Computed values

According to r²SCAN+rVV10, the KYS2(0001)/Ge(100) interface, lattice match 2 has a work of separation (WoS) of 0.389 J/m2, a closest atomic contact across the interface of 3.41 Å and an interfacial dipole of -3.05 eV. At the r²SCAN+rVV10 level, I41/a BaMoO4(001) on F-43m GaAs(110), fit 2 shows a work of separation (WoS) of 0.444 J/m2, a closest atomic contact across the interface of 2.09 Å and an interfacial dipole of -1.38 eV.